{"compound": "Mo2Al", "space_group": "P-3m1, #164", "system": "(01-11) facet", "method": "RPBE", "RPBE E_ads(N2, molecular) [eV]": -0.65}
{"compound": "Sc4HfN5", "space_group": "Immm, #71", "system": "(010) facet", "method": "RPBE", "RPBE E_ads(N2, molecular) [eV]": -0.09}
{"compound": "Ca2Rh3Si", "space_group": "R-3m", "system": "(0001) surface", "method": "RPBE", "RPBE E_ads(N2, molecular) [eV]": -0.36}
{"compound": "Na2AgIn3", "space_group": "Pmm2, #25", "system": "(100) facet", "method": "RPBE", "RPBE E_ads(N2, molecular) [eV]": -0.07}
{"compound": "TmPtGa", "space_group": "Pnma, #62", "system": "(101) facet", "method": "RPBE", "RPBE E_ads(N2, molecular) [eV]": -0.25}
{"compound": "ScTiGe4", "space_group": "Amm2, #38", "system": "(001) facet", "method": "RPBE", "RPBE E_ads(N2, molecular) [eV]": -0.24}
{"compound": "Ni2Si3", "space_group": "P6_3/mmc, #194", "system": "(10-13) facet", "method": "RPBE", "RPBE E_ads(N2, molecular) [eV]": -0.06}
{"compound": "Ti4MoN4", "space_group": "I4/m, #87", "system": "(001) facet", "method": "RPBE", "RPBE E_ads(N2, molecular) [eV]": -0.58}